Computed values

NaAg₂TlSe₂ (P-3m1) | DFT-PBEsol | ΔEf -0.4 eV/atom
Pd₄AgO₈ (C2/m), N(O) center (site 2 of 3), 1 in 16 | DFT-r2SCAN | energy of substitution 2.0 eV
SrSn₅Te₆ (C2/m) | DFT-PBEsol | direction-averaged hole mass mh (harmonic mean) 0.096 m_e | GH 25.31 GPa | E_VRH 63.75 GPa | Poisson's ratio (Voigt–Reuss–Hill average) 0.259 | vL (polycrystal) 3.539 km s⁻¹
ordered La₂Ni₃PtSi₀.₅Ge₃.₅ (I-42m) | DFT-PBEsol | V/N 17 Å³/atom
HfTiMo2W2O18 (I4mm) | DFT-r2SCAN (remark: doubtful: two programs disagree under PBEsol) | density of electronic states g(E) within roughly 0.4 eV on either side of the Fermi level 0.197 states/eV per atom
Sc4Pd2AuGa (R-3m) | DFT-r2SCAN | ΔEf -0.9 eV/atom
K₂CdCl₄(100) (C2/m), 11.5 Å film | DFT-HSE06 | EA 2.0 eV
Ca8PN4 (F-43m), (001) surface, 10.5 Å film | DFT-r2SCAN (remark: doubtful: it includes the strain energy of another functional's geometry) | specific surface energy 0.5 J/m2
Sc₂S (P6₃mc), N(S) center, 1 in 8 | WC (remark: doubtful: the average over energy may be far from the value at the Fermi level itself, and can even change the other way) | density of electronic states g(E) within roughly 0.4 eV on either side of the Fermi level 0.908 states/eV per atom
Cs2LiCrBr6 (P-3m1), (10-10) surface, 12.9 Å film | DFT-HSE06 | valence band maximum below the vacuum level 6.3 eV
Y₄Rh₃Bi₈ (P-4m2) | r2SCAN+SOC | density of electronic states g(E) within roughly 0.4 eV on either side of the Fermi level 0.613 states/eV per atom
FeCo₂B(010) (Pnma), 13.0 Å film | DFT-r2SCAN | density of electronic states g(E) within roughly 0.2 eV on either side of the Fermi level 0.558 states/eV per atom | spin polarization near the Fermi level -43.19 % | maximum local spin moment 2.877 μ_B
BaPb₂Nb₂O₈ (R3m) | DFT (LDA) (remark: doubtful: it includes the strain energy of another functional's geometry) | mixing enthalpy with respect to R-3m Ba₃Nb₂O₈ and R-3m Pb₃Nb₂O₈ 6.692 meV atom⁻¹
TaMo₃ (P4/mmm), V(Mo) (q = 0) center (site 4 of 4), 32-atom cell, Ta-rich | DFT-HSE06 (remark: doubtful: it includes the strain energy of another functional's geometry) | ΔEf 4.0 eV
Mn3Al2Si3 (P-1), Sb substituting for Si (next to 1 Al and 6 Mn), 1 in 12 | r2SCAN+rVV10 (remark: doubtful: the cells may be in different spin or electronic states, so their differences needn't come from the stated change) | density of electronic states g(E) within roughly 0.4 eV on either side of the Fermi level 0.371 states/eV per atom | spin polarization near the Fermi level -60.60 % | maximum local spin moment 2.191 μ_B
Mg₂NiAg(110) (P4/mmm), 19.5 Å film | mBEEF | electron work function 4.1 eV